Cl/CoSi(100) (Co/Si termination, I precoverage 5.1 nm⁻²), cell cross-section 1.17 nm^2 by rev-vdW-DF2 (remark: this method missed its lab check on clean surfaces; the layer rearranges into a higher form than its reference, and a lower one may exist; the search may have missed a lower arrangement of the layer) -> adsorbate binding energy (negative = attractive) -2.41 eV, ΔΔE_ads vs. clean surface (positive = weaker binding) 1.04 eV